Computed values

Formula; Space group; Functional; Remark; Enthalpy of mixing ΔH_mix from the P4/mmm end members MgSc2ZrO and MgLa2ZrO [meV per atom]
MgLaScZrO; Pmmm, #47; MACE-MPA-0 (machine-learned potential); doubtful: the cell and its end members may not have kept one structure; 40.28